Task: estimate the DFT (r2SCAN) result for a (100)-oriented surface of tetragonal Ba2IrO4 (I4/mmm, #139) (8.0 Å film).
Answer: vacuum work function 3.1 eV

Q: What does hybrid DFT (HSE06) give for the point defect Au_{Fe} (site 2 of 2) in hexagonal MnFe6Ga (P-6m2, #187) (1 in 18)?
A: The density of states within about 0.4 eV of the Fermi energy is 0.348 states/eV per atom, the near-EF spin polarization is -34.41 %, the total spin magnetic moment of the cell is 59.65 μ_B and the largest atomic spin magnetic moment is 3.846 μ_B.